Task: estimate the HSE06 on r²SCAN geometries result for a Zn atom (with a share of the trapped electrons; neighbours O at 1.93, 1.98 and 2.07 Å; nearest metal Zn at 2.43 Å; 1.5 Å from the defect) at an O vacancy (charge 0; the missing O was bonded to 1 In and 3 Zn; nearest metals Zn at 1.3 Å, Zn at 1.5 Å, Zn at 2.1 Å, In at 2.6 Å and In at 3.4 Å) in amorphous In-Zn oxide (In:Zn = 1:5) (remark: such values missed their lab check; a learned potential made the glass; includes a lasting rearrangement of the glass).
Answer: ⁶⁷Zn quadrupolar coupling constant C_Q -14.4 MHz and quadrupolar asymmetry 0.82

Q: What does HSE give for a N-on-O substitution adjacent to a Ca-on-Hf substitution in baddeleyite-type HfO2 (charge -2, spin 1/2, on the O site with 4 Hf at a mean 2.20 Å, about C1 symmetry, nucleus: O with 3 Hf at 2.11 to 2.16 Å and 1 Ca at 2.28 Å, 2.76 Å from the atom with the most spin)?
A: The l = 1 component of the spin population in the atom's PAW sphere is 0.017 electrons.

Task: estimate the r²SCAN ΔSCF result for an In atom (neighbours O at 2.07, 2.14, 2.19 and 2.24 Å; H at 1.89 Å; nearest metal Zn at 2.99 Å; 1.89 Å from the defect) at an O vacancy holding two H (charge +2; as one H on metal and a hydroxyl; the missing O was bonded to 4 In; nearest metals In at 2.2 Å, In at 2.2 Å, In at 2.5 Å, Zn at 3.0 Å and In at 3.1 Å) in amorphous In-Ga-Zn oxide (In:Ga:Zn = 2:1:3) (remark: not checked against measurements; a learned potential made the glass; includes a lasting rearrangement of the glass; without the cell's charged background, about 0.2 eV higher per unit of positive charge).
Answer: In 3d core-level shift (CLS) from the mean In binding energy in the pristine film 0.13 eV

Q: What does HSE give for an In vacancy near the interface of Al2O3 on In-terminated InP(001) (1.2 Å into the InP from interface 1, the upper cation-terminated (001) face of InP against Al2O3, at a site bonded to 2 O + 2 P) (remark: one site in one model; the defect moves or rebonds away from this site; includes a wider rearrangement of the stack; not converged with the cell's size; a charge may be bound only by the small cell; this method missed its lab check; includes rebonding)?
A: The mass-weighted distortion ΔQ (+3/+1) is 26.7 amu^½ Å.

Task: estimate the harmonic transition-state theory on optB88-vdW//rev-vdW-DF2 result for the elementary step CH3OH* + F* ⟶ CH3O* + HF* on F-precovered Ir(211) at 12.8 F per nm² (1.09 nm² cell) (remark: the same calculation in rev-vdW-DF2 missed its lab check on clean surfaces' barriers; the layer rearranges into a higher form than its reference, and a lower one may exist; an adsorbed state may be short-lived).
Answer: log10 kb (s⁻¹ per site, unit coverages) at 300 °C 13.1

Q: What does r²SCAN give for Sc-doped polar orthorhombic Hf0.5Zr0.5O2 (Pca2₁) with Sc on 12.5% of cation sites and charge-compensating vacancies on 3.12% of O sites ((111) film at 0% biaxial strain, one quasi-random Hf14Zr14Sc4O62 cell, uniform polarization reversal with the polar and spacer layers swapping roles) (remark: not checked against measurements)?
A: The ferroelectric switching energy barrier is 38.1 meV per formula unit, the reaction energy of polarization switching, E_final − E_initial, without dopant rearrangement is 26.4 meV per formula unit and the ½ΔP on switching, c-axis component is 39.4 μC/cm2.

Q: What does HSE06 on r²SCAN geometries give for a Zn atom (bonded to 4 O; 2.40 Å from the defect) at an O vacancy holding one H (charge +1; as H on metal; the missing O was bonded to 1 Ga and 3 Zn; nearest metals Ga at 1.8 Å, Zn at 2.3 Å, Zn at 2.4 Å, Zn at 2.5 Å and Zn at 3.6 Å) in amorphous oxide of Ga and Zn in the atomic ratio 1:2 (remark: such values missed their lab check; a learned potential made the glass)?
A: The ⁶⁷Zn quadrupolar coupling constant C_Q is -25.1 MHz.

Task: estimate the r²SCAN result for an O atom (bonded to 3 In and 1 Ga; 2.74 Å from the defect) at an O vacancy (charge 0; the missing O was bonded to 2 In and 2 Ga; nearest metals Ga at 1.5 Å, In at 1.8 Å, In at 2.2 Å, Ga at 2.5 Å and Ga at 3.7 Å) in amorphous In-Ga oxide (In:Ga = 1:2) (remark: such values missed their lab check; a learned potential made the glass).
Answer: NQCC C_Q for ¹⁷O 4.05 MHz and quadrupolar asymmetry 0.41

Task: estimate the HSE06 on r²SCAN+rVV10 geometries result for wurtzite AlN doped with Y (25% of all cation sites), with the dopants filling adjacent c-planes in sequence (stress-free, Al36Y12N48 cell, uniform polarization reversal through the layered hexagonal structure) (remark: not checked against measurements).
Answer: ferroelectric switching energy barrier 293.9 meV per formula unit

Q: What does r²SCAN+rVV10 give for the reaction In-O + H2 → In-H + H-O of one molecule with one In-O bond in vitreous In2O3 (at one 2.11 Å bond picked as typical, with the attacked In bonded to 5 O, and the leaving O to 4 In at angles of 99°, 117° and 126° to the bond) (remark: a learned potential made the glass; other bonds change too; reducing the cations instead may be far more favourable)?
A: The ΔE_ZPE at the TS (vs. free gas + empty glass) is 0.10 eV and the ZPE correction to ΔE_rxn (relative to the separated gas molecule and glass) is 0.22 eV.

Task: estimate the rev-vdW-DF2//r²SCAN+rVV10 result for the etch step *Ru + *Br → RuBr(g) (the Ru is an adatom, and takes Br from the terrace) on RuAl(110) with 1.0 bromine atoms per square nanometre on the terrace (1.00 nm² cell) (remark: not checked against measurements; its electronic state is in doubt; r2SCAN+rVV10's magnetism here may be an artefact; the open-shell product is less sure).
Answer: overall barrier including desorption (largest rise from any state to a later one) 5.70 eV

Q: What does r²SCAN+rVV10 give for a Cl atom (in Cl3Ti; bonded to Ti, and to Pd of the surface; one of 3 alike) of the adsorbed product of the step TiCl4 → TiCl3* + Cl* on pristine palladium (111) substrate (coverage 0.95 per nm²) (remark: the product may have lower forms)?
A: The length of the Cl–Ti bond is 2.29 angstrom, the length of the Cl-Pd bond to the substrate is 2.65 angstrom and the Δz above the uppermost heavy atom of the adsorbate-free surface is 2.6 angstrom.